crystal & symmetry & case & method & remark & a_iso for calcium-43 [MHz] & anisotropic ⁴³Ca hyperfine constant b (A∥ = a + 2b) [MHz] \\
\hline
alpha-aluminium oxide & R-3c & Ge_Al–Ca_Al complex, charge +1, spin 1/2, about C1 symmetry, nucleus: Ca with 6 O at 2.06 to 2.37 Å, part of the defect, 4.08 Å from the atom with the most spin & DD-PBE0 on HSE06 geometries & the isotropic part lacks core polarization & -12.8 & -3.42 \\
wurtzite gallium(III) nitride & - & Mn_Ga–Ca_Ga complex, charge 0, spin 3/2, about Cs symmetry, nucleus: Ca with 4 N at 2.21 to 2.29 Å, part of the defect, 3.17 Å from the atom with the most spin & PBEsol on HSE06 geometries & the isotropic part lacks core polarization & -0.74 & 0.06 \\
wurtzite aluminum nitride & - & Ca_Al–B_Al complex, charge 0, spin 1/2, about Cs symmetry, nucleus: Ca with 4 N at 2.19 to 2.26 Å, part of the defect, 3.0 Å from the atom with the most spin & DD-PBE0 on HSE06 geometries & the isotropic part lacks core polarization & 0.52 & -0.24 \\
C-type yttrium(III) oxide & - & Vac_O–Ca_Y complex, charge 0, spin 1/2, on the Y site with 6 O at a mean 2.28 Å, about C1 symmetry, nucleus: Ca with 5 O at 2.27 to 2.36 Å, part of the defect, 4.22 Å from the atom with the most spin & DFT-HSE06 & the isotropic part lacks core polarization & -20.4 & -2.36 \\